Computed values

We ran ωB97M-V/SMD//B3LYP-D4 on the aqueous Ga(OH)2(H2O)-PH2 + OH⁻ reaction (Ga–P cleavage, GaP cluster model) (6 further explicit waters, etchant at 1 mol/L, hydrolysis) (remark: this method missed its lab check; in ωB97M-V/SMD it lies below a neighboring minimum, so is no barrier from that side; includes the metal's uptake of water; the metal may hold too few waters) and found that its relative Gibbs energy of TS2 (hydrogen transfer, 25 °C, separated reactants as zero) is 16.6 kJ mol⁻¹. When the aqueous cleavage of the Si-O bond of Si(OH)3-OH by HF2⁻ with NH4⁺ (3 further explicit waters, etchant at 1 mol/L, its parts already together, associative path) is calculated with PBE0-D3(BJ)/SMD//B3LYP-D4 (remark: this method missed its lab check; in ωB97M-V/SMD it lies below a neighboring minimum, so is no barrier from that side), the relative Gibbs energy of TS2 (hydrogen transfer, 25 °C, separated reactants as zero) is 34.0 kJ mol⁻¹.